According to rev-vdW-DF2, rutile-type SiO2 has an energy relative to the P3121 phase of 78.60 meV per atom. At the DFT-LDA level, β-B2O3 (Cmc21) (remark: doubtful: it includes the strain energy of another functional's geometry) shows an energy relative to the P3121 phase of -66.34 meV per atom. At the TPSS level, ZrO2 (Pbca) (remark: doubtful: it includes the strain energy of another functional's geometry) shows an energy relative to the P3121 phase of -248.0 meV per atom. At the HSE06+D3(BJ) level, GeS2 (Pa-3) (remark: doubtful: it includes the strain energy of another functional's geometry) shows an energy relative to the P3121 phase of 333.1 meV per atom.